Calculated properties

According to HSE06 hybrid DFT, a (11-1) slab of CaWF5 [C2/c] (outermost layer a half layer of W, subsurface 2 F, from the bulk band edges) has an ionization potential of 5.2 eV. According to HSE06 hybrid DFT, a (110) slab of vacancy-ordered double perovskite rubidium hexaiodoplatinate(IV) (outermost layer 2 I, subsurface Rb2PtI2, from the bulk band edges) has an ionization potential of 6.3 eV. According to HSE06 hybrid DFT, a (010) slab of La(SO4)Cl [P2_1/c] (outermost layer O (out of SO2), subsurface Cl, SO (out of SO2), O, O, La, La, O, O and SO2, from the bulk band edges) has an ionization potential of 9.5 eV. According to r2SCAN+rVV10, a (011) slab of BaTeS3 [Pnma] (outermost layer S, subsurface Ba, from the bulk band edges) has an ionization potential of 5.0 eV. At the r2SCAN meta-GGA level, a (041) slab of TlFe2S2 [Cmcm] (outermost layer S, subsurface 2 Fe, from the bulk band edges) shows an ionization potential of 4.2 eV. At the HSE06 hybrid DFT level, the (001) surface of anti-Ruddlesden-Popper Ba4Sb2O [I4/mmm] (ending in Ba over Sb, from the bulk band edges) shows an ionization potential of 3.7 eV. At the r2SCAN meta-GGA level, a (001) slab of Cu2FeSiSe4 [I-42m] (outermost layer a half layer of Cu, subsurface 2 Se, from the bulk band edges) shows an ionization potential of 4.9 eV. According to r2SCAN+U, a (010) slab of K4Fe2O5 [P2_1/c] (outermost layer O, subsurface O and KFe, from the bulk band edges) has an ionization potential of 3.9 eV. At the HSE06 hybrid DFT level, a (110) slab of CuGaTeS [Cc] (outermost layer Cu, subsurface Te, from the bulk band edges) shows an ionization potential of 5.5 eV. According to r2SCAN+rVV10, the (001) surface of BaIn2P2 [P21/m] (ending in Ba over In, from the bulk band edges) has an ionization potential of 3.5 eV. According to r2SCAN meta-GGA, the (110) surface of InAl3P4 [P-43m] (ending in InAlP2 over P, from the bulk band edges) has an ionization potential of 5.8 eV. According to r2SCAN meta-GGA, a (101) slab of Sr3In2O6 [I4/mmm] (outermost layer InO, subsurface O, from the bulk band edges) has an ionization potential of 4.5 eV. According to HSE06 hybrid DFT, a (100) slab of spinel CuAl5S8 (outermost layer a half layer of Cu, subsurface 2 S, from the bulk band edges) has an ionization potential of 6.1 eV. At the HSE06 hybrid DFT level, a (100) slab of Zn4Se3S [P-43m] (outermost layer a half layer of Zn, subsurface 2 Se, from the bulk band edges) shows an ionization potential of 6.0 eV. According to HSE06 hybrid DFT, a (010) slab of K2PtTe2 [Immm] (outermost layer Te, subsurface K2Pt, from the bulk band edges) has an ionization potential of 5.2 eV. According to r2SCAN meta-GGA, the (111) surface of Ru2CrGe [Fm-3m] (ending in half a plane of Ru over Ge, from the bulk band edges) has an ionization potential of 3.9 eV. According to HSE06 hybrid DFT, a (01-12) slab of icosahedral boron arsenide (B6As) (outermost layer 3 B, subsurface As, from the bulk band edges) has an ionization potential of 6.5 eV. According to r2SCAN meta-GGA, a (111) slab of alpha-calcium tetrahydroborate [Fddd] (outermost layer a half layer of H, subsurface H, from the bulk band edges) has an ionization potential of 7.8 eV. At the HSE06 hybrid DFT level, a (11-2) slab of LaSbO4 (lanthanum orthoantimonate) [P2_1/c] (outermost layer a half layer of O, subsurface O, 2 O, a half layer of O and Sb2O, from the bulk band edges) shows an ionization potential of 7.9 eV. According to r2SCAN+rVV10, a (101) slab of ZnBeTe2 [I-42d] (outermost layer a half layer of Zn, subsurface Te, from the bulk band edges) has an ionization potential of 5.4 eV. According to r2SCAN+rVV10, a (110) slab of Hg2CdS3 [Cmc2_1] (outermost layer HgCdS2, subsurface Hg2S2, from the bulk band edges) has an ionization potential of 5.8 eV. According to r2SCAN+U, the (01-18) surface of CoCO3 [R-3c] (ending in O over CoCO, from the bulk band edges) has an ionization potential of 6.9 eV. According to r2SCAN+U, a (001) slab of SrFe2(P2O7)2 [P-1] (outermost layer a half layer of SrFe, subsurface O, from the bulk band edges) has an ionization potential of 6.4 eV. According to r2SCAN meta-GGA, the (100) surface of KCa(NH2)3 [P21/c] (ending in half a plane of H over half a plane of H and N, from the bulk band edges) has an ionization potential of 3.9 eV.